At the r2SCAN level, PtNi₃O₆ (space group R3) (+3% biaxial strain in the (0001) plane) shows an out-of-plane strain ε⊥ for the (0001) orientation of -3.134 %. At the r2SCAN level, In₃Al₂GaSb₆ (space group P31m) (+1.5% biaxial strain in the (0001) plane) shows an out-of-plane strain ε⊥ for the (0001) orientation of -0.646 %. According to r2SCAN, 8H-SiC (space group P6₃mc) (+0.5% biaxial strain in the (0001) plane) has an out-of-plane strain ε⊥ for the (0001) orientation of -0.084 %. According to r2SCAN, SnC (space group P3m1) (+1.6% biaxial strain in the (0001) plane) has an out-of-plane strain ε⊥ for the (0001) orientation of -0.545 %. At the HSE06+D3 level, Mg₂Al₂S₃Te₂ (space group P3̄m1) (-1.6% biaxial strain in the (0001) plane) shows an out-of-plane strain ε⊥ for the (0001) orientation of 0.592 %. According to r2SCAN, MgCdO₂ (space group R3m) (+2.4% biaxial strain in the (0001) plane) has an out-of-plane strain ε⊥ for the (0001) orientation of -1.786 %. At the r2SCAN level, InCdGaF6 (space group P312) (+3.6% biaxial strain in the (0001) plane) shows an out-of-plane strain ε⊥ for the (0001) orientation of -6.452 %. At the HSE06+D3 level, CdI2-type SiS2 (space group P-3m1) (-1.5% biaxial strain in the (0001) plane) shows an out-of-plane strain ε⊥ for the (0001) orientation of 0.436 %. At the r2SCAN level, Ba₂ZnH₆ (space group P3̄m1) (+2.4% biaxial strain in the (0001) plane) shows an out-of-plane strain ε⊥ for the (0001) orientation of -1.120 %. According to r2SCAN, SnGe₃ (space group R3m) (+1.5% biaxial strain in the (0001) plane) has an out-of-plane strain ε⊥ for the (0001) orientation of -0.587 %. At the r2SCAN+D3(BJ) level, 2H-WS₂ (space group P6₃/mmc) (+2% biaxial strain in the (0001) plane) shows an out-of-plane strain ε⊥ for the (0001) orientation of -0.707 %. At the HSE06 level, Pb5Se4Te (space group R-3m) (+2% biaxial strain in the (0001) plane) shows an out-of-plane strain ε⊥ for the (0001) orientation of -2.021 %. At the r2SCAN level, PbSc₂RuO₆ (space group R3) (+2% biaxial strain in the (0001) plane) shows an out-of-plane strain ε⊥ for the (0001) orientation of -2.142 %. According to r2SCAN, RbBrF2 (space group R-3m) (-0.75% biaxial strain in the (0001) plane) has an out-of-plane strain ε⊥ for the (0001) orientation of 1.043 %. At the r2SCAN level, CdZn₄Te₅ (space group P3m1) (+2% biaxial strain in the (0001) plane) shows an out-of-plane strain ε⊥ for the (0001) orientation of -1.062 %. At the r2SCAN level, AgF (space group P6₃/mmc) (-1.2% biaxial strain in the (0001) plane) shows an out-of-plane strain ε⊥ for the (0001) orientation of 1.252 %. At the r2SCAN level, MgCdZnS₃ (space group P3m1) (-1.2% biaxial strain in the (0001) plane) shows an out-of-plane strain ε⊥ for the (0001) orientation of 0.932 %. At the r2SCAN level, BeCd₂Te₃ (space group P3m1) (+1.2% biaxial strain in the (0001) plane) shows an out-of-plane strain ε⊥ for the (0001) orientation of -0.790 %. According to r2SCAN, SnHfO₃ (space group R3m) (-4.5% biaxial strain in the (0001) plane) has an out-of-plane strain ε⊥ for the (0001) orientation of 4.685 %. According to HSE06+D3, Hf₂SnSe₆ (space group P3̄m1) (+1% biaxial strain in the (0001) plane) has an out-of-plane strain ε⊥ for the (0001) orientation of -0.471 %. At the r2SCAN+D3(BJ) level, WSSe (space group R3m) (+1.5% biaxial strain in the (0001) plane) shows an out-of-plane strain ε⊥ for the (0001) orientation of -0.772 %. According to r2SCAN, B₃P₂Sb (space group P3m1) (+0.5% biaxial strain in the (0001) plane) has an out-of-plane strain ε⊥ for the (0001) orientation of -0.111 %. At the r2SCAN+rVV10 level, WZrS2Se2 (space group P3m1) (+1.6% biaxial strain in the (0001) plane) shows an out-of-plane strain ε⊥ for the (0001) orientation of -0.589 %. At the r2SCAN level, In₂Ga₃NAs₄ (space group R3m) (+3% biaxial strain in the (0001) plane) shows an out-of-plane strain ε⊥ for the (0001) orientation of -1.413 %. According to r2SCAN, TiTaGaC (space group P-3m1) (+3% biaxial strain in the (0001) plane) has an out-of-plane strain ε⊥ for the (0001) orientation of -1.996 %. According to r2SCAN, Ba2TiMnSe6 (space group P-3m1) (+0.75% biaxial strain in the (0001) plane) (remark: not the ground state) has an out-of-plane strain ε⊥ for the (0001) orientation of -0.327 %. According to HSE06, InGa₄PAs₄ (space group R3m) (+1.5% biaxial strain in the (0001) plane) has an out-of-plane strain ε⊥ for the (0001) orientation of -0.657 %. At the r2SCAN level, Ba₂CuO₂F (space group R3̄m) (-1% biaxial strain in the (0001) plane) shows an out-of-plane strain ε⊥ for the (0001) orientation of 1.589 %. At the r2SCAN+rVV10 level, Zr₂SSeTe₂ (space group P3m1) (-3% biaxial strain in the (0001) plane) shows an out-of-plane strain ε⊥ for the (0001) orientation of 1.924 %. According to r2SCAN, Sc2InAlN4 (space group R-3m) (-1.5% biaxial strain in the (0001) plane) has an out-of-plane strain ε⊥ for the (0001) orientation of 0.670 %. At the PBEsol level, CaMg₂Sb₂ (space group P3̄m1) (+3% biaxial strain in the (0001) plane) shows an out-of-plane strain ε⊥ for the (0001) orientation of -2.001 %. At the r2SCAN level, InGa2P3 (space group P3m1) (+1.6% biaxial strain in the (0001) plane) shows an out-of-plane strain ε⊥ for the (0001) orientation of -0.764 %.